hexagonal GaN, vacant nitrogen site, charge +2, spin 1/2, about C3v symmetry, nucleus: Ga with 4 N at 1.94 to 1.95 Å, 3.25 Å from the atom with the most spin | HSE (remark: this charge is never the stable one; rough, as it's sensitive to the k-mesh; the isotropic part lacks core polarization) | ⁶⁹Ga isotropic hyperfine coupling 24.3 MHz | b(⁶⁹Ga) (axial hf term, A∥ = a + 2b) 0.83 MHz